| formula | space group | case | functional | result |
|---|---|---|---|---|
| tetragonal ordered Ge0.5Si2.5N4 | I-4 | +2% biaxial strain parallel to (110) | GFN1-xTB (tight binding) | volume per atom 10.9 Å3/atom |
| monoclinic Ge4SSe2Te | Pm | -1% strain applied along the [100] axis | rev-vdW-DF2 | unit-cell edge length a 4.418 angstrom; b lattice parameter 3.935 angstrom; cell length c 11.13 angstrom; theoretical density 5.217 g cm⁻³; mean NN distance 2.555 angstrom; minimum first-shell distance around S 2.405 angstrom |
| rhombohedral chromium aluminum oxide CrAl3O6 | R3 | under 1.5 GPa pressure | DFT-PBE | net spin moment 0.30 Bohr magnetons per atom |
| trigonal WSSe | P3m1 | at the lattice parameters of GeSSe | rev-vdW-DF2 | single-crystal elastic constant C13 6.28 GPa; single-crystal elastic constant C33 27.54 GPa; single-crystal elastic constant C44 17.02 GPa |
| rhombohedral lithium silver fluoride LiAgF2 | R-3m | -2% strain applied along the [1-100] axis | RPBE | strain energy per atom 0.786 meV atom⁻¹; uniaxial normal stress (compression negative) -1.116 GPa |
| rhombohedral Pd-Fe compound PdFe | R-3m | - | PET-OMat-S (machine-learned potential) | heat of formation 0.00 eV atom⁻¹ |
| hexagonal tin silicide SnSi2 | P6/mmm | - | PW91 | volume per atom 20.6 Å3/atom |
| rhombohedral vanadium nickel silicide VNi4Si10 | R-3m | - | DFT-PBEsol | theoretical density 4.711 g cm⁻³; mean NN distance 2.324 angstrom; unit-cell edge length a 3.766 angstrom; cell length c 48.78 angstrom; mean bond length between the V site and its 8 nearest neighbours 2.470 angstrom |